{"compound": "the gas-phase dissociative ionization e⁻ + C5Me5H → C10H15⁺ (SMILES [CH2]C1=C(C)C(C)C(C)=C1C) + H + 2 e⁻", "system": "parent molecule: pentamethylcyclopentadiene", "method": "B2GP-PLYP-D3(BJ)//ωB97X-D3(BJ)", "remark": "this method's mean absolute error is over its lab check's limit", "thermochemical threshold energy at 0 K [eV]": 10.18}
{"compound": "gas-phase dissociative ionization e⁻ + Ru(dmbd)(CO)2 → Ru(CO)2 + dmbd⁺ + 2 e⁻", "system": "dmbd: 2,3-dimethylbutadiene", "method": "PBE0-D3(BJ)//ωB97X-D3(BJ)", "remark": "not checked against measurements", "thermochemical threshold energy at 0 K [eV]": 11.05}
{"compound": "the gas-phase dissociative electron attachment e⁻ + CF3OCF=CF2 → CF2OCFCF2⁻ + F", "system": "parent molecule: perfluoro(methyl vinyl ether)", "method": "CCSD(T)//ωB97X-D3(BJ)", "remark": "not checked against measurements", "thermochemical threshold energy at 0 K [eV]": 3.24}
{"compound": "the gas-phase dissociative ionization e⁻ + CI4 → CI3 + I⁺ + 2 e⁻", "method": "B2GP-PLYP-D3(BJ)//ωB97X-D3(BJ)", "remark": "this method's mean absolute error is over its lab check's limit", "thermochemical threshold energy at 0 K [eV]": 11.93}
{"compound": "gas-phase electron-impact dissociative ionization CF3CH2CH3 + e⁻ → C2H5⁺ + CF3 + 2e⁻", "system": "parent molecule: 1,1,1-trifluoropropane", "method": "B2GP-PLYP-D3(BJ)//ωB97X-D3(BJ)", "remark": "this method's mean absolute error is over its lab check's limit", "thermochemical threshold energy at 0 K [eV]": 12.29}
{"compound": "gas-phase EI fragmentation SeOBr + e⁻ → [SeBr]⁺ + O + 2e⁻", "method": "B2GP-PLYP-D3(BJ)//ωB97X-D3(BJ)", "remark": "not checked against measurements", "thermochemical threshold energy at 0 K [eV]": 12.83}
{"compound": "gas-phase reaction e + SbH2Cl → SbHCl + H⁺ + 2e", "method": "PBE0-D3(BJ)//ωB97X-D3(BJ)", "remark": "not checked against measurements", "thermochemical threshold energy at 0 K [eV]": 16.24}
{"compound": "the gas-phase dissociative electron attachment e⁻ + Si(NMe2)3(OMe) → Si(NMe2)3⁻ + OCH3", "method": "r²SCAN-D4//ωB97X-D3(BJ)", "remark": "not checked against measurements", "thermochemical threshold energy at 0 K [eV]": 3.93}